Computed values

In<sub>2</sub>RbCsCl<sub>4</sub> (space group P2/m, No. 10); hybrid DFT (HSE06); calculated smallest direct band-gap energy E<sub>g</sub>,dir 3.46 eV; calculated band gap with SOC 3.29 eV
Nb12MoO33 (space group P1); DFT (r2SCAN); calculated smallest direct band-gap energy E<sub>g</sub>,dir 2.64 eV
FeAc<sub>4</sub>OS<sub>6</sub> (space group Cm, No. 8); DFT (r2SCAN); calculated smallest direct band-gap energy E<sub>g</sub>,dir 0.57 eV; calculated band gap with SOC 0.53 eV
C<sub>6</sub>H<sub>4</sub>MoN<sub>6</sub>O<sub>8</sub>Zn<sub>2</sub> (space group I-42m, No. 121); hybrid DFT (HSE06); calculated smallest direct band-gap energy E<sub>g</sub>,dir 3.51 eV; calculated band gap with SOC 3.51 eV
EuBaAsI (space group R3m, No. 160); hybrid DFT (HSE06); calculated smallest direct band-gap energy E<sub>g</sub>,dir 1.33 eV
Mg(ClO<sub>4</sub>)<sub>2</sub>·4H<sub>2</sub>O (space group C2/m, No. 12); hybrid DFT (HSE06); calculated smallest direct band-gap energy E<sub>g</sub>,dir 7.64 eV; calculated band gap with SOC 7.64 eV
OsPbNa<sub>2</sub>O<sub>6</sub> (space group C2/m, No. 12); hybrid DFT (HSE06); calculated smallest direct band-gap energy E<sub>g</sub>,dir 0.68 eV; calculated band gap with SOC 0.31 eV; calculated direct band gap with SOC 0.53 eV
HgAgBr<sub>2</sub>Cl (space group P2<sub>1</sub>/m, No. 11); r2SCAN+rVV10; calculated smallest direct band-gap energy E<sub>g</sub>,dir 0.95 eV; calculated band gap with SOC 0.94 eV
C30H44N2O4 (space group P-1); hybrid DFT (HSE06); calculated smallest direct band-gap energy E<sub>g</sub>,dir 2.95 eV; calculated band gap with SOC 2.88 eV
AgYYbS<sub>3</sub> (space group C2/m, No. 12); hybrid DFT (HSE06); calculated smallest direct band-gap energy E<sub>g</sub>,dir 0.84 eV; calculated band gap with SOC 0.36 eV; calculated direct band gap with SOC 0.36 eV
CsFeHPO<sub>4</sub>F<sub>2</sub> (space group C222<sub>1</sub>, No. 20); r2SCAN+U; calculated smallest direct band-gap energy E<sub>g</sub>,dir 3.15 eV
NpBa<sub>2</sub>S<sub>6</sub> (space group P4<sub>2</sub>/nmc, No. 137); hybrid DFT (HSE06); calculated smallest direct band-gap energy E<sub>g</sub>,dir 2.26 eV
Pu<sub>2</sub>CeK<sub>3</sub>S<sub>6</sub> (space group C2/m, No. 12); hybrid DFT (HSE06); calculated smallest direct band-gap energy E<sub>g</sub>,dir 2.53 eV
YEuGe<sub>2</sub>O<sub>7</sub> (space group C2, No. 5); hybrid DFT (HSE06); calculated smallest direct band-gap energy E<sub>g</sub>,dir 3.60 eV
C<sub>13</sub>H<sub>20</sub>O<sub>3</sub> (space group P-1, No. 2); hybrid DFT (HSE06); calculated smallest direct band-gap energy E<sub>g</sub>,dir 5.17 eV; calculated band gap with SOC 5.11 eV
Ba4Sb6O19 (space group I23); hybrid DFT (HSE06); calculated smallest direct band-gap energy E<sub>g</sub>,dir 2.78 eV; calculated band gap with SOC 2.76 eV; calculated direct band gap with SOC 2.76 eV